Computed values

TM run on Mg3Pb3P2TeO14 (P321), Sb(P), 1 in every 4 substituted (remark: doubtful: it includes the strain energy of another functional's geometry) finished: substitution energy = 4.69 eV
r2SCAN+D3(BJ) run on Nb3In (P4/mmm), V(Nb) (q = 0) (14-fold site), periodic cell with 32 atoms finished: density of states within about 0.4 eV of the Fermi level = 0.669 states/eV per atom
PET-OMat-S (machine-learned potential) run on D022 TaPd3 (I4/mmm), Ni(Ta), 1 in every 9 substituted finished: substitution energy = 1.49 eV
HSE06 run on CsVI3 (P63/mmc), (10-10) surface, 13.8 Å film (remark: not the ground state) finished: calculated band gap = 3.42 eV
AM05 run on SrAgCuGe2 (I-4m2) finished: density of states within about 0.4 eV of the Fermi level = 0.336 states/eV per atom
PET-OMAD-S (machine-learned potential) run on AgZnGaSe3 (P1) finished: volume = 23.7 Å³/atom
HISS run on PtPdTe4 (1 1 0) (C2/m), 11.9 Å thick film finished: work function = 4.98 eV
PBEsol run on SnGe5 (P-4m2), Al substituting for Ge (site 3 of 6), 1 in 20 finished: substitution energy = 0.25 eV
PBEsol run on URh2Ge2 (1 0 0) (P4/nmm), 6.2 Å thick film (remark: not the ground state) finished: calculated band gap = 0.00 eV [expt.: bulk URh2Ge2 (phase not stated): band gap 0 eV (a metal, no gap)]
r2SCAN run on Hf4FeCu3 (Pmmm), Pd(Cu) (next to 4 Cu, 2 Fe and 8 Hf), 1 in every 12 substituted (remark: doubtful: the cells may differ in a second way, such as a distortion that only some of them made, so their differences needn't come from the stated change) finished: lattice constant a = 3.122 Å, lattice constant b = 4.528 Å, lattice constant c = 9.291 Å, mean distance from the doped site to its 14 nearest neighbours = 2.993 Å
r2SCAN+SOC run on MgZr2Ir3 (P4/mmm), (110) surface, 9.3 Å film finished: density of states within about 0.2 eV of the Fermi level = 0.362 states/eV per atom
r2SCAN run on Ni2Cu3Al5 (Cm) finished: mean distance from Al to its 10 nearest neighbours = 2.629 Å
optB88-vdW run on NaLi2LaP2 (P-3m1), (11-20) surface, 8.6 Å film (remark: doubtful: it includes the strain energy of another functional's geometry) finished: surface energy = 1.03 J/m2
r2SCAN run on Cs3VO2S2 (Imm2) (remark: doubtful: it relaxed to a cell whose proportions differ from the given one's by over 8%) finished: formation energy = -1.88 eV/atom
optB88-vdW run on Mn2CoAl (F-43m) (remark: doubtful: the moment doesn't fit the electron count, so bands are partly filled on this k-mesh) finished: largest spin moment on one atom = 3.099 μB
MS-B86bl run on Pt6Al8Si (R-3) finished: volume = 15.9 Å³/atom